compound, symmetry, system, functional, remark, result
breakdown of OC(O)CFO already adsorbed on iridium (100) into CFO* and CO2*, -, -, harmonic transition-state theory on RPBE//rev-vdW-DF2, -, "log10 of the forward rate constant in s⁻¹ (200 °C) -0.2; log10 of the forward rate constant in s⁻¹ (300 °C) 1.9; log10 of the forward rate constant in s⁻¹ (400 °C) 3.5; log10 of the backward rate constant in s⁻¹ (300 °C, per site at unit coverages) -0.3"
otherwise hydrogen-terminated Ge(001) 2x1 surface, -, "reaction GeCl4(g) → GeCl3* + Cl* (dissociative adsorption) at the two atoms of one dimer (bare Ge and bare Ge), surface cell area 2.56 nm²", RPBE//r2SCAN+rVV10, not checked against measurements, adsorption energy before reaction (negative if bound) 0.29 eV; reaction energy (from the separated reactants to the product) -1.34 eV
amorphous In-Ga oxide (In:Ga = 1:1), -, "In atom (bonded to 6 O; 3.99 Å from the defect) at an O vacancy (charge 0; the missing O was bonded to 2 In and 2 Ga; nearest metals Ga at 1.3 Å, In at 1.9 Å, In at 2.2 Å, Ga at 2.6 Å and Ga at 3.6 Å)", r²SCAN, "such values missed their lab check, which had only other elements; a learned potential made the glass; the sign means little, as η is near 1", quadrupole coupling C_Q of ¹¹⁵In 249 MHz; field-gradient asymmetry η 0.90
clean Ni(111), -, "surface Ni atom (bonded to 9 Ni, and to O and C of the adsorbate; 0.1 Å above the adsorbate-free surface's top heavy atom) beside the adsorbed product of the step CoCp(CO)2 → Co(C5H5)(CO)* + CO*, at a coverage of 1.20/nm²", PBEsol ΔSCF on r2SCAN+rVV10 geometries, "its lab check passed, but had no case like this; its calibration, in a metal, may not carry over; the product may have lower forms; about the mean of a spin-split line", "core-level Ni 2p3/2 binding energy (from the Fermi level, calibrated to one measured line) 851.99 eV"
the third intermediate in the aqueous cleavage of the Si-N bond of Si(SiH3)2(NH2)-NHSiH3 (a cluster model of silicon-rich nitride) by OH⁻, -, "3 further explicit waters, etchant at 1 mol/L, associative path; at this point: adduct", ωB97M-V/SMD//B3LYP-D4, -, Si-N Wiberg bond order (bond to the leaving group) 0.56; intrinsic atomic orbital charge on the central Si 1.20 e; intrinsic atomic orbital charge on the leaving N -1.15 e
In monomer at a close-packed step on Rh(100), -, -, transition-state theory on r2SCAN+rVV10 with PBEsol's prefactor, this method missed its lab check on barriers; the program warned about an electronic state; the slab's magnetism may be an artefact, rate per path of hopping on the terrace (25 °C) 1200 s⁻¹; rate per path of hopping on the terrace (100 °C) 93000 s⁻¹; rate per path of hopping on the terrace (250 °C) 1.4e+07 s⁻¹; rate per path of hopping on the terrace (400 °C) 2.2e+08 s⁻¹
Zn_4 cluster on the clean RuO2(110) surface, -, unreacted with the surface, PBEsol, the same calculation in r2SCAN+rVV10 missed its lab check; the slab's magnetism may be an artefact, energy of the heaped or upright form less the flat-lying form 1.20 eV
gas-phase formation of WH2(O)F2 and BH2F from WH(O)F3 and BH3 via ligand exchange, -, -, ωB97X-D3(BJ), -, "transition-state entropy at 298 K and 1 bar (relative to the separated reactants, singlet path, step 2 of 2) -122.6 J/(mol K); zero-point contribution to the transition-state enthalpy (relative to the separated reactants, singlet path, step 2 of 2) 8.0 kJ/mol"
Zn-segregated Cu(001)/TiN(001) coincidence interface, -, "substitutional solute on the Cu sublattice at 1.4 Å from the interfacial plane, 0.83 nm² per solute, 13:9 supercell matching, rotation 33.7°, in-plane strain in TiN of 1.5% and 1.5%", r²SCAN, "not checked against measurements; an idealized interface, with no sites tried inside the TiN", segregation energy from a substitutional site in bulk Cu (negative if bound) -0.04 eV
"intermediate of Si-Ge bond oxidation by HO2⁻ in water, computed on the Si(GeH3)(OH)2-GeH3 cluster model of SiGe", -, "2 further explicit waters, etchant at 1 mol/L, multistep oxidation; at this point: adduct", B3LYP-D4/C-PCM, -, Si-Ge distance (bond to the leaving group) 2.528 Å
Al(CH3)2Cl2 on the Al/Cu-terminated (101) facet of the θ phase of CuAl2, -, -, optB88-vdW//rev-vdW-DF2, the same calculation in rev-vdW-DF2 missed its lab check, "formation energy (against Al(s), CH4(g), HCl(g) and H2(g)) -2.67 eV"
hexagonal N6Ta5, P6_3/mcm, "O trapped at a vacancy of Ta, lowest-energy Ta site, O coordinated by 2 Ta and 4 N", r²SCAN, "not checked against measurements; the real crystal is probably full of vacancies, unlike this ideal one; includes the vacancy's move to another kind of site; a site further from the vacancy may bind it more", "binding energy of interstitial O to the vacancy (positive if they attract, without zero-point energy) -0.16 eV; binding energy of interstitial O to the vacancy (positive if they attract, with zero-point energy) -0.16 eV"
MgO, Fm-3m, "B on Mg's site next to B on Mg's site, charge -1, C2v symmetry", r²SCAN, -, bond length B-O (the 2nd shortest at the defect) 1.447 Å; bond length B-O (the shortest at the defect) 1.445 Å; net spin moment 1 μB
gas-phase dissociative ionization e⁻ + Ta(CH2SiMe3)Cl4 → Ta(CH2SiMe3)Cl3⁺ + Cl + 2 e⁻, -, -, r2SCAN-D4//ωB97X-D3(BJ), not checked against measurements, thermochemical threshold energy at 0 K 10.30 eV
the reaction N2H4* → 2 NH2* on Ru(10-15) precovered with 1.2 dmbd per nm², -, "1.69 nm² cell, dmbd: 2,3-dimethylbutadiene", optB88-vdW//rev-vdW-DF2, the same calculation in rev-vdW-DF2 missed its lab check on clean surfaces' barriers; the clean surface's cell may differ in width, "energy of the transition state less that on the clean surface, both relative to the gas 0.28 eV"
(0001) face of beta-Si3N4 bearing 6.0 NH2 and 6.0 NH species per square nanometre, -, "adsorbed product of the step N-H* + Sb(OEt)3 → N-Sb(OEt)2* + EtOH, at a coverage of 0.67/nm²", r2SCAN on r2SCAN+rVV10 geometries, the product may have lower forms, shift of the vacuum level by the adsorbate (relative to the adsorbate-free surface) 0.26 eV
O-vacancy defect close to the Al2O3 (amorphous)/ZnO(11-20) heterointerface, -, "5.5 Å from interface 1 on the ZnO side, site with 4 Zn neighbors", HISS, one site in one model; a metastable level in HSE06; the same calculation in HSE06 missed its lab check, transition level above valence band of ZnO (+2/+1) 2.47 eV; transition level above valence band of ZnO (+1/0) 1.99 eV
otherwise pristine InP(001)-2×4 in the mixed-dimer model, -, "reaction C(CH3)3* → H* + CH2C(CH3)2(g) (β-hydride elimination; the group's β H atom goes to a surface P atom that is bonded to its site) at the two atoms of one dimer (In-C(CH3)3 and bare P), surface cell area 2.77 nm²", rev-vdW-DF2//r2SCAN+rVV10, not checked against measurements, activation barrier 1.17 eV; reverse barrier (from the adsorbed products) 1.21 eV
"SiCl4* dissociation to SiCl3* + Cl* over Cl-precovered (8.1 nm⁻²), Si-terminated tetragonal MoSi2(112)", -, 1.24 nm² surface supercell, harmonic transition-state theory on RPBE//rev-vdW-DF2, "the surface itself rearranges; the layer has a lower arrangement that the search missed; the saddle has no imaginary mode on a rigid slab; the layer rearranges into a higher form than its reference, and a lower one may exist; may include a further rebuilding of the surface; the saddle is mainly another motion than the bond's breaking; may be too fast, as any rise to the separated fragments isn't counted; the reactant is unbound in this method, so this means little", log10 of the forward rate constant in s⁻¹ (200 °C) -27.4; log10 of the forward rate constant in s⁻¹ (300 °C) -20.5; log10 of the forward rate constant in s⁻¹ (400 °C) -15.7
reaction TaH(NH3)Cp2* → TaH(NH2)Cp2* + H* on N-terminated ε-TaN(10-11), -, -, rev-vdW-DF2, "this method missed its lab check; an adsorbate's ring lies on the surface, and has nearly left its metal", activation barrier from the adsorbed reactant 0.68 eV
interstitial O near the interfaces of the Hf0.5Zr0.5O2/SiO2/Si(001) structure, -, "0.7 Å into the amorphous SiO2 from interface 2, the first interface of SiO2 with Hf0.5Zr0.5O2, bonded to 1 Hf + 2 Zr at charge 0, bonded to 1 Hf + 2 Si at charge -2", TASK, one site in one model; a metastable level in HSE06; the defect moves or rebonds away from this site; its depth differs with its charge; the same calculation in HSE06 missed its lab check, transition level above valence band of Si (0/-1) 0.00 eV
cubic NiSi2, Fm-3m, C at a vacancy of Ni near Ni on Si's site, r2SCAN + defect scattering theory, not checked against measurements; the real crystal may never be dilute in its defects; may depend on the cell's size, residual resistivity in the dilute limit 44.0 μΩ cm per at.%
cubic RuSi, Pm-3m, "Pt diffusion by exchange with a vacancy, occupying the Si lattice site, associated with a missing Si atom", r²SCAN, this method missed its lab check; an upper bound, activation energy of diffusion at a fixed vacancy concentration 2.63 eV
cubic ordered Mg0.125Zn0.875Se, F-43m, "Mg-site Pd (Pd_Mg), ordered alloy", r²SCAN, -, "distance from the Pd atom to its nearest neighbour, Se (charge 0) 2.51 Å; displacement of the Pd atom from the lattice site (charge 0) 0.13 Å; distance from the Pd atom to its nearest neighbour, Se (charge -1) 2.50 Å; displacement of the Pd atom from the lattice site (charge -1) 0.08 Å"
α-cristobalite SiO2(101) surface with 4.9 single silanol groups per nm², -, "loss peak (mostly the O-H stretch of weakly hydrogen-bonded OH bonded to Si; the lower in wavenumber of 2 such) in the infrared difference spectrum (after less before, reacting groups only, field normal to the surface, 20 cm-1 line width) of the step O-HfI3* + H2S → O-HfI2(SH)* + HI (earlier: HfI4 binds at O-H and loses I as HI), 1.6 nm² supercell", r2SCAN+rVV10, not checked against measurements; the product may have lower forms, "infrared intensity lost (per cell, as that of one line of the same height) 120 km/mol"
bixbyite In2O3, -, "In-site La (La_In), C2 site of the In sublattice, net charge +2, ignoring scattering by free electrons and holes", PBEsol (partly with r2SCAN force constants) + T-matrix and Boltzmann transport, "the same calculation in r2SCAN missed its lab check on dopants that give free carriers; the defect's scattering is probably a little low; rough, as an atom is too loosely held to be harmonic", threshold defect concentration (lowering the lattice thermal conductivity at 300 K by 10%) 8.6e+18 cm⁻³; threshold defect concentration (lowering the lattice thermal conductivity at 300 K by 50%) 1.6e+20 cm⁻³
Co(0001) bearing 10.7 terrace F per nm², -, "etch step *CoF + *F → CoF2(g) (the Co is an adatom, and takes F from the terrace), surface unit cell of 0.84 nm²", RPBE//r2SCAN+rVV10, not checked against measurements; its electronic state is in doubt; no saddle was found; the open-shell product is less sure, "overall barrier (largest rise from any state to a later one, desorption included) 0.60 eV"
solid Co(C12H28NP2Se2)2 (C12H28NP2Se2 has SMILES CC(C)P(=[Se])(N=P([Se-])(C(C)C)C(C)C)C(C)C), -, "molecular solid, P-1, 2 f.u. per primitive cell", rev-vdW-DF2, this method missed its lab check on differences between like compounds; this functional's sublimation energies depend on the pseudopotentials, static sublimation energy (no vibrations) 213.5 kJ/mol; sublimation enthalpy at 298 K (estimated as the static energy minus 2RT) 208.5 kJ/mol; energy to separate the crystal into unrelaxed molecules 226.8 kJ/mol; energy change of a free molecule on relaxing from its shape in the crystal -13.3 kJ/mol
amorphous HfO2 on single-layer MoS2, -, S atom (bonded to 3 Hf at 2.48 to 3.02 Å; 0.6 Å from the defect's centre; 0.5 Å into the amorphous HfO2 from the interface) at an O vacancy (charge 0; 1.1 Å into the amorphous HfO2 from the interface) in a stack, PBEsol ΔSCF on HSE06+D3(BJ) geometries, atoms' shifts narrowly missed their lab check; one small model of the interface; includes a wider rearrangement of the stack; atoms move off their sites; includes this model's interface dipole, core-level S 2p binding-energy shift (relative to the mean line inside the monolayer MoS2 without the defect) -2.14 eV; initial-state part of the S 2p shift (relative to the mean line inside the monolayer MoS2 without the defect) -2.57 eV; final-state (screening) part of the S 2p shift (relative to the mean line inside the monolayer MoS2 without the defect) 0.43 eV
"fluorinated wurtzite ZnO(10-10), with 11.9 F per nm²", -, "W atom (in F6W; bonded to 6 F, and to O of the surface) of reacted WF6 (split into F5W (on O and Zn) and F (on Zn)), coverage 0.75 per nm²", HSE06 ΔSCF on r2SCAN+rVV10 geometries, "not checked against measurements; the surface is metastable, as it has a lower form; other products may be lower; less sure, as electrons probably drifted into a level that the hole pulls down; less sure for a transition metal in a compound", core-level W 4f7/2 binding-energy shift (relative to W bonded to 6 F in gaseous WF6) -1.85 eV
hydroxylated monoclinic ZrO2(-111) surface (4.5 bridging OH/nm²), -, "C atom (bonded to H, 2 C and Ru, and to Zr of the surface) of intact adsorbed Ru(EtCp)2, at a coverage of 0.75/nm²", r2SCAN ΔSCF on r2SCAN+rVV10 geometries, "its lab check passed, but had no case like this", "core-level C 1s binding energy (from the vacuum level of the adsorbate-free surface, calibrated to one measured line) 289.18 eV"
Si vacancy near the Si2N2O/Si(001) interface, -, "depth 5.2 Å in Si (interface 1), site coordinated by 4 Si", HISS, one site in one model; a metastable level in HSE06; a nearby site is lower; a lower state of another sort isn't counted; the same calculation in HSE06 missed its lab check, transition level above valence band of Si (+1/0) 0.05 eV